DFT results

With PBEsol + Landauer transport, we obtain for Mn at the fcc Cu Σ13(431)[-111] STGB (taking the place of copper atoms, 3.07 solute atoms per square nanometre) (remark: the same calculation in r2SCAN missed its lab check on pure metals' clean boundaries; the functionals differ widely on the added resistance; what a magnetic solute adds depends strongly on the functional; may not be converged) a specific resistance added to the clean boundary's of 0.083 fΩ m², a specific resistance of 0.224 fΩ m², a mean electron reflection probability of 20.6 % and a Landauer conductance per area of 0.9196 ×10¹⁵ S/m². With LAK on r2SCAN geometries, we obtain for an O atom (of a hydroxyl; neighbours Ga at 1.93 Å (which has 4 O), Zn at 2.06 Å (4 O), Zn at 2.23 Å (5 O); H at 0.995 Å; 0.99 Å from the defect) at an O vacancy holding two H (charge +2; as one H on metal and a hydroxyl; the missing O was bonded to 1 In, 1 Ga and 2 Zn; nearest metals In at 2.0 Å, Zn at 2.2 Å, Zn at 2.4 Å, Ga at 2.6 Å and Zn at 3.5 Å) in amorphous In-Ga-Zn oxide (In:Ga:Zn = 1:1:2) (remark: such values missed their lab check; a learned potential made the glass; includes a lasting rearrangement of the glass) a quadrupole coupling C_Q of ¹⁷O of -5.10 MHz and a field-gradient asymmetry η of 0.45. With HSE06-D3(BJ)//r2SCAN+rVV10, we obtain for MoO2Cl2 adsorbed on a full inhibitor layer of bis(dimethylamino)dimethylsilane (bound by SiMe2(NMe2)2 + H* → SiC4H12N* + C2H7N; 2.1 per nm²) on amorphous SiO2 with 4.1 OH/nm² (slab cell with a surface area of 1.45 nm²) (remark: not checked against measurements; one patch of a glass that a learned potential made; the slab has a lower form) a molecular adsorption energy (negative if bound) of -0.84 eV. Calculations on an isolated slab with 6 metal-atom layers built from bulk ferroelectric Pca21 HfO2 in the (001) orientation (1 by 2 cell, polar axis c, positive face gains 3 F⁻ and negative face has as many O swapped out for F per 52 Å² cell) with PBEsol on r2SCAN+rVV10 geometries (remark: not checked against measurements; it may have no barrier to the lower form; only metastable) yield a vacuum level at the polarization's positive face minus that at its negative face of -0.59 eV. Calculations on the gas-phase dissociative ionization e⁻ + SnMe2(vinyl) → SnMe2 + C2H3⁺ + 2 e⁻ with CCSD(T)//ωB97X-D3(BJ) (remark: not checked against measurements) yield a thermochemical threshold energy at 0 K of 10.64 eV. Calculations on a surface O atom (bonded to 4 Zr; 3.2 Å below the surface's top heavy atom; one of 6 alike) of hydroxylated monoclinic ZrO2(-111) slab carrying 2.3 terminal OH groups, 2.3 bridging OH groups and 2.3 H2O molecules per square nanometer of surface with r2SCAN on r2SCAN+rVV10 geometries yield a Bader charge of O (ground state) of -1.35 e and a Bader charge of O (with the core hole, counting its charge) of -0.84 e. With rev-vdW-DF2//r2SCAN+rVV10, we obtain for tricarbonyl(trimethylenemethane)ruthenium adsorbed on a full inhibitor layer of butylphosphonic acid (bound by BuPO3H2 → PC4H10O3* + ½ H2; 5.7 per nm²) on bare Ru(0001) (1.57 nm² cell) (remark: not checked against measurements; the reference layer relaxed to a lower form) a molecular adsorption energy (negative if bound) of -0.33 eV. Calculations on the gas-phase dissociative ionization e⁻ + SiH2(OH)2 → SiH(OH)2 + H⁺ + 2 e⁻ with r2SCAN-D4//ωB97X-D3(BJ) (remark: not checked against measurements) yield a thermochemical threshold energy at 0 K of 17.41 eV. Calculations on SiH3Cl adsorbed on Si(100)-2×1:H, with a single H on every dimer atom (slab cell with a surface area of 1.18 nm²) with transition-state theory on HSE06-D3(BJ)//r2SCAN+rVV10 (remark: not checked against measurements) yield a log10 of the rate constant of molecular desorption in s⁻¹ (150 °C) of 12.0, a log10 of the rate constant of molecular desorption in s⁻¹ (250 °C) of 12.6 and a log10 of the rate constant of molecular desorption in s⁻¹ (350 °C) of 13.1. Calculations on Ca-doped polar orthorhombic HfO2 (Pca2₁) with Ca on 3.12% of cation sites and charge-compensating vacancies on 1.56% of O sites ((111)-oriented film, ε = 0% (biaxial), one Hf31CaO63 special quasirandom structure, monodomain, x1 along the long cell axis, x3 along P referenced to fluorite) with r2SCAN (remark: not checked against measurements) yield a piezoelectric constant d33,f of a clamped film (along its normal) of -2.14 pm/V. Calculations on the reactant complex of the gas-phase abstraction Rh(Me-amd)(CO)2 + H → Rh(CH3NC(CH3)NCH2)(CO)2 + H2 (doublet; Me-amd: N,N'-dimethylacetamidinate) with ωB97X-D3(BJ) yield an entropy at 298 K and 1 bar relative to the separated reactants of -104.9 J/(mol K), a Rh-H distance (additional bond between the two reactants) of 1.63 Å, a Rh-H Mayer bond order (additional bond between the two reactants) of 0.86, a total Hirshfeld charge on the first reactant's atoms of 0.12 e and a net spin population on the first reactant's atoms of 0.81. Calculations on an O atom (bonded to 1 In, 2 Ga and 1 Zn; 2.92 Å from the defect) at an O vacancy (charge 0; the missing O was bonded to 2 In and 2 Ga; nearest metals In at 1.6 Å, Ga at 2.0 Å, Ga at 2.4 Å, In at 2.6 Å and Zn at 2.9 Å) in non-crystalline InGaZnO4 with HSE06 on r2SCAN geometries (remark: such values missed their lab check; a learned potential made the glass) yield a quadrupole coupling C_Q of ¹⁷O of -3.66 MHz.